compound	symmetry	theory	remark	TO phonon at Γ [cm⁻¹]	experiment
caesium silver bismuth bromide double perovskite	-	r2SCAN0	the highest polar mode's	136	-
potassium fluoride	No. 225	DFT-HSE06	-	175	zone-centre TO phonon 191.1 cm⁻¹